{"formula": "Al5Ga3N8", "sg": "P3m1", "case": "P3m1 order with 38% unlike pairs", "xc": "HSE06@PBE", "theoretical Eg [eV]": 4.38}